Crystal, Space group, Case, Functional, Remark, Result
LiNbO3, R3c, "cleavage on the (11-20) plane, LiNbO3-type structure, a corrugated cut whose sides interlock by 0.73 Å, with O outermost on both sides", r²SCAN, "this cut was chosen for its relaxed work, and a flat one may break fewer bonds", rigid separation energy (at a rigid opening of 0.15 Å) 0.104 J/m²; rigid separation energy (at a rigid opening of 0.3 Å) 0.367 J/m²; rigid separation energy (at a rigid opening of 0.45 Å) 0.722 J/m²; rigid separation energy (at a rigid opening of 0.6 Å) 1.116 J/m²; rigid separation energy (at a rigid opening of 0.8 Å) 1.644 J/m²; rigid separation energy (at a rigid opening of 1.05 Å) 2.240 J/m²
cubic gold (Au), "Fm-3m, cubic", "(111) cleavage through a layer of substitutional In on Au sites, 1 In per 4 primitive in-plane unit cells (planar density 3.39 × 10¹⁴ cm⁻²), electrically neutral cell, fracture plane between layers initially 2.38 Å apart", r²SCAN, -, rigid separation energy (at a rigid opening of 0.25 Å) 0.131 J/m²; rigid separation energy (at a rigid opening of 0.45 Å) 0.329 J/m²; rigid separation energy (at a rigid opening of 0.65 Å) 0.532 J/m²; rigid separation energy (at a rigid opening of 0.9 Å) 0.759 J/m²; rigid separation energy (at a rigid opening of 1.4 Å) 1.093 J/m²; rigid separation energy (at a rigid opening of 2.2 Å) 1.363 J/m²
cubic copper (Cu), "Fm-3m, cubic", "(111) cleavage through a layer of substitutional W on Cu sites, 1 W per 4 primitive in-plane unit cells (planar density 4.52 × 10¹⁴ cm⁻²), electrically neutral cell, fracture plane between layers initially 2.06 Å apart", r²SCAN, -, rigid separation energy (at a rigid opening of 0.25 Å) 0.304 J/m²; rigid separation energy (at a rigid opening of 0.45 Å) 0.765 J/m²; rigid separation energy (at a rigid opening of 0.49 Å) 0.862 J/m²; rigid separation energy (at a rigid opening of 0.65 Å) 1.249 J/m²; rigid separation energy (at a rigid opening of 0.9 Å) 1.791 J/m²; rigid separation energy (at a rigid opening of 1.4 Å) 2.559 J/m²
cubic aluminium (Al), "Fm-3m, cubic", "(111) cleavage through a layer of substitutional Ti on Al sites, 1 Ti per 4 primitive in-plane unit cells (planar density 3.63 × 10¹⁴ cm⁻²), electrically neutral cell, fracture plane between layers initially 2.30 Å apart", r²SCAN, -, "rigid separation energy (at a rigid opening of 2.2 Å) 1.915 J/m²; rigid separation energy (rigidly separated, far apart) 2.128 J/m²"
tetragonal tungsten silicide (WSi2), "I4/mmm, tetragonal", "cleavage fracture on (001) planes, C11b phase, cleavage between adjacent Si layers, interlayer spacing 1.32 Å", r²SCAN, -, "rigid separation energy (at a rigid opening of 1.4 Å) 4.149 J/m²; rigid separation energy (at a rigid opening of 1.9 Å) 4.863 J/m²; rigid separation energy (at a rigid opening of 2.6 Å) 5.229 J/m²; rigid separation energy (at a rigid opening of 3.6 Å) 5.384 J/m²; rigid separation energy (rigidly separated, far apart) 5.436 J/m²"
cubic IrAl, "Pm-3m, cubic", "cleavage fracture on (100) planes, fracture surfaces ending in Al and Ir layers respectively, originally 1.50 Å apart", r²SCAN, -, rigid separation energy (at a rigid opening of 0.15 Å) 0.184 J/m²; rigid separation energy (at a rigid opening of 0.3 Å) 0.587 J/m²; rigid separation energy (at a rigid opening of 0.45 Å) 1.108 J/m²; rigid separation energy (at a rigid opening of 0.6 Å) 1.661 J/m²; rigid separation energy (at a rigid opening of 0.67 Å) 1.921 J/m²; rigid separation energy (at a rigid opening of 0.8 Å) 2.404 J/m²
cubic lead monotelluride (PbTe), "Fm-3m, cubic", "cleavage fracture on (110) planes, cleaved between atomic layers 2.31 Å apart, each surface terminated by both Pb and Te", r²SCAN, -, rigid separation energy (at a rigid opening of 0.15 Å) 0.021 J/m²; rigid separation energy (at a rigid opening of 0.3 Å) 0.073 J/m²; rigid separation energy (at a rigid opening of 0.45 Å) 0.144 J/m²; rigid separation energy (at a rigid opening of 0.6 Å) 0.224 J/m²; rigid separation energy (at a rigid opening of 0.66 Å) 0.257 J/m²; rigid separation energy (at a rigid opening of 0.8 Å) 0.333 J/m²
cubic cobalt disilicide (CoSi2), "Fm-3m, cubic", "cleavage fracture on (311) planes, CaF2-type, cut across a 0.40 Å interplanar gap to give one Co- and one Si-terminated surface", r²SCAN, may be of another magnetic state; r2SCAN probably overstates the clean faces' magnetism, "rigid separation energy (at a rigid opening of 1.05 Å) 2.664 J/m²; rigid separation energy (at a rigid opening of 1.4 Å) 3.390 J/m²; rigid separation energy (at a rigid opening of 1.9 Å) 4.056 J/m²; rigid separation energy (at a rigid opening of 2.6 Å) 4.503 J/m²; rigid separation energy (at a rigid opening of 3.6 Å) 4.746 J/m²; rigid separation energy (rigidly separated, far apart) 4.848 J/m²"
cubic zinc monosulfide (ZnS), "F-43m, cubic", "cleavage fracture on (110) planes, cleaved between atomic layers 1.91 Å apart, each surface terminated by both Zn and S", r²SCAN, -, rigid separation energy (at a rigid opening of 0.15 Å) 0.067 J/m²; rigid separation energy (at a rigid opening of 0.3 Å) 0.218 J/m²; rigid separation energy (at a rigid opening of 0.45 Å) 0.411 J/m²; rigid separation energy (at a rigid opening of 0.51 Å) 0.493 J/m²; rigid separation energy (at a rigid opening of 0.6 Å) 0.615 J/m²; rigid separation energy (at a rigid opening of 0.8 Å) 0.875 J/m²
cubic calcium difluoride (CaF2), "Fm-3m, cubic", "cleavage fracture on (111) planes, cubic fluorite phase, cleavage between two adjacent F planes spaced 1.57 Å apart", r²SCAN, -, rigid separation energy (at a rigid opening of 0.15 Å) 0.057 J/m²; rigid separation energy (at a rigid opening of 0.3 Å) 0.176 J/m²; rigid separation energy (at a rigid opening of 0.36 Å) 0.228 J/m²; rigid separation energy (at a rigid opening of 0.45 Å) 0.309 J/m²; rigid separation energy (at a rigid opening of 0.6 Å) 0.435 J/m²; rigid separation energy (at a rigid opening of 0.8 Å) 0.579 J/m²
cubic nickel monoaluminide (NiAl), "Pm-3m, cubic", "cleavage fracture on (211) planes, cleaved between atomic layers 1.17 Å apart, each surface terminated by both Ni and Al", r²SCAN, -, "rigid separation energy (at a rigid opening of 1.4 Å) 3.153 J/m²; rigid separation energy (at a rigid opening of 1.9 Å) 3.819 J/m²; rigid separation energy (at a rigid opening of 2.6 Å) 4.300 J/m²; rigid separation energy (at a rigid opening of 3.6 Å) 4.554 J/m²; rigid separation energy (rigidly separated, far apart) 4.643 J/m²"
TaN, Fm-3m, "cleavage on the (100) plane, cut between atomic planes 2.20 Å apart, with Ta and N outermost on both sides", r²SCAN, "in r2SCAN the structure is unstable, or nearly so, even before it's strained; r2SCAN probably overstates the clean faces' magnetism", "rigid separation energy (at a rigid opening of 1.4 Å) 2.638 J/m²; rigid separation energy (at a rigid opening of 1.9 Å) 2.884 J/m²; rigid separation energy (at a rigid opening of 2.6 Å) 3.222 J/m²; rigid separation energy (at a rigid opening of 3.6 Å) 3.555 J/m²; rigid separation energy (rigidly separated, far apart) 3.743 J/m²"
cubic columbium carbide (NbC), "Fm-3m, cubic", "cleavage fracture on (211) planes, a cut that shares one atomic plane's atoms between the two sides, with C outermost on one side and Nb on the other", r²SCAN, "r2SCAN probably overstates the clean faces' magnetism; this cut was chosen for its relaxed work, and a flat one may break fewer bonds", rigid separation energy (at a rigid opening of 0.15 Å) 0.213 J/m²; rigid separation energy (at a rigid opening of 0.3 Å) 0.744 J/m²; rigid separation energy (at a rigid opening of 0.45 Å) 1.455 J/m²; rigid separation energy (at a rigid opening of 0.6 Å) 2.245 J/m²; rigid separation energy (at a rigid opening of 0.8 Å) 3.303 J/m²; rigid separation energy (at a rigid opening of 1.05 Å) 4.501 J/m²
hexagonal aluminium nitride (AlN), "P6_3mc, hexagonal", "brittle cleavage on a (10-10) plane containing an interstitial lithium layer, wurtzite, 1.62 Li atoms/nm² (1 per 4 primitive surface cells), charge-neutral supercell, cleaved across an interlayer spacing of 1.79 Å, both faces terminated by Al and N", r²SCAN, -, rigid separation energy (at a rigid opening of 0.25 Å) 0.527 J/m²; rigid separation energy (at a rigid opening of 0.45 Å) 1.275 J/m²; rigid separation energy (at a rigid opening of 0.65 Å) 2.023 J/m²; rigid separation energy (at a rigid opening of 0.9 Å) 2.829 J/m²; rigid separation energy (at a rigid opening of 1.4 Å) 3.915 J/m²; rigid separation energy (at a rigid opening of 2.2 Å) 4.631 J/m²
cubic elemental silicon (Si), "Fd-3m, cubic", "(111) cleavage through a layer of substitutional Ti on Si sites, 1 Ti per 4 primitive in-plane unit cells (planar density 1.95 × 10¹⁴ cm⁻²), electrically neutral cell, fracture plane between layers initially 2.36 Å apart", r²SCAN, -, "rigid separation energy (at a rigid opening of 2.2 Å) 2.896 J/m²; rigid separation energy (rigidly separated, far apart) 3.054 J/m²"
hexagonal cobalt metal (Co), "P6_3/mmc, hexagonal", "brittle cleavage on a (0001) plane containing an interstitial nitrogen layer, 1 N per 4 primitive in-plane unit cells (planar density 4.78 × 10¹⁴ cm⁻²), electrically neutral cell, fracture plane between layers initially 1.98 Å apart", PBEsol, -, "rigid separation energy (at a rigid opening of 2.2 Å) 4.533 J/m²; rigid separation energy (rigidly separated, far apart) 4.722 J/m²"
cubic barium difluoride (BaF2), "Fm-3m, cubic", "cleavage fracture on (111) planes, cubic fluorite phase, cleavage between two adjacent F planes spaced 1.79 Å apart", r²SCAN, -, rigid separation energy (at a rigid opening of 0.15 Å) 0.035 J/m²; rigid separation energy (at a rigid opening of 0.3 Å) 0.110 J/m²; rigid separation energy (at a rigid opening of 0.45 Å) 0.200 J/m²; rigid separation energy (at a rigid opening of 0.6 Å) 0.287 J/m²; rigid separation energy (at a rigid opening of 0.8 Å) 0.391 J/m²; rigid separation energy (at a rigid opening of 1.05 Å) 0.493 J/m²
tetragonal tantalum trialuminide (TaAl3), "I4/mmm, tetragonal", "cleavage fracture on (001) planes, D022 structure, cut between atomic planes 2.12 Å apart, with Al outermost on one side and Ta and Al on the other", r²SCAN, -, rigid separation energy (at a rigid opening of 0.15 Å) 0.118 J/m²; rigid separation energy (at a rigid opening of 0.3 Å) 0.416 J/m²; rigid separation energy (at a rigid opening of 0.45 Å) 0.819 J/m²; rigid separation energy (at a rigid opening of 0.6 Å) 1.271 J/m²; rigid separation energy (at a rigid opening of 0.65 Å) 1.421 J/m²; rigid separation energy (at a rigid opening of 0.8 Å) 1.882 J/m²
cubic lithium fluoride (LiF), "Fm-3m, cubic", "cleavage fracture on (100) planes, cleaved between atomic layers 1.99 Å apart, each surface terminated by both Li and F", r²SCAN, -, "rigid separation energy (at a rigid opening of 1.4 Å) 0.782 J/m²; rigid separation energy (at a rigid opening of 1.9 Å) 0.860 J/m²; rigid separation energy (at a rigid opening of 2.6 Å) 0.902 J/m²; rigid separation energy (at a rigid opening of 3.6 Å) 0.912 J/m²; rigid separation energy (rigidly separated, far apart) 0.916 J/m²"
cubic tantalum(IV) carbide (TaC), "Fm-3m, cubic", "cleavage fracture on (100) planes, cleaved between atomic layers 2.23 Å apart, each surface terminated by both Ta and C", r²SCAN, -, rigid separation energy (at a rigid opening of 0.15 Å) 0.211 J/m²; rigid separation energy (at a rigid opening of 0.3 Å) 0.683 J/m²; rigid separation energy (at a rigid opening of 0.39 Å) 1.012 J/m²; rigid separation energy (at a rigid opening of 0.45 Å) 1.232 J/m²; rigid separation energy (at a rigid opening of 0.6 Å) 1.758 J/m²; rigid separation energy (at a rigid opening of 0.8 Å) 2.365 J/m²
hexagonal elemental ruthenium (Ru), "P6_3/mmc, hexagonal", "(0001) cleavage through a layer of substitutional Mg on Ru sites, 1 Mg per 4 primitive in-plane unit cells (planar density 3.95 × 10¹⁴ cm⁻²), electrically neutral cell, fracture plane between layers initially 2.13 Å apart", r²SCAN, -, rigid separation energy (at a rigid opening of 0.25 Å) 0.410 J/m²; rigid separation energy (at a rigid opening of 0.45 Å) 1.041 J/m²; rigid separation energy (at a rigid opening of 0.54 Å) 1.349 J/m²; rigid separation energy (at a rigid opening of 0.65 Å) 1.724 J/m²; rigid separation energy (at a rigid opening of 0.9 Å) 2.525 J/m²; rigid separation energy (at a rigid opening of 1.4 Å) 3.740 J/m²
Fe, Im-3m, "cleavage through a sheet of Ge on Fe sites in the (110) plane, 4.55 Ge per nm² or 1 per 4 primitive cells of the plane, neutral cell, cut between atomic planes 1.97 Å apart", PBEsol, -, rigid separation energy (at a rigid opening of 0.25 Å) 0.410 J/m²; rigid separation energy (at a rigid opening of 0.45 Å) 1.049 J/m²; rigid separation energy (at a rigid opening of 0.53 Å) 1.329 J/m²; rigid separation energy (at a rigid opening of 0.65 Å) 1.748 J/m²; rigid separation energy (at a rigid opening of 0.9 Å) 2.554 J/m²; rigid separation energy (at a rigid opening of 1.4 Å) 3.719 J/m²
Rh, Fm-3m, "cleavage on the (111) plane, cut between atomic planes 2.19 Å apart", r²SCAN, -, rigid separation energy (at a rigid opening of 0.15 Å) 0.176 J/m²; rigid separation energy (at a rigid opening of 0.3 Å) 0.585 J/m²; rigid separation energy (at a rigid opening of 0.45 Å) 1.091 J/m²; rigid separation energy (at a rigid opening of 0.6 Å) 1.605 J/m²; rigid separation energy (at a rigid opening of 0.8 Å) 2.235 J/m²; rigid separation energy (at a rigid opening of 1.05 Å) 2.886 J/m²
AuAl2, Fm-3m, "cleavage on the (110) plane, fluorite-type structure, cut between atomic planes 2.12 Å apart, with Au and Al outermost on both sides", r²SCAN, -, "rigid separation energy (at a rigid opening of 1.4 Å) 2.035 J/m²; rigid separation energy (at a rigid opening of 1.9 Å) 2.371 J/m²; rigid separation energy (at a rigid opening of 2.6 Å) 2.559 J/m²; rigid separation energy (at a rigid opening of 3.6 Å) 2.643 J/m²; rigid separation energy (rigidly separated, far apart) 2.669 J/m²"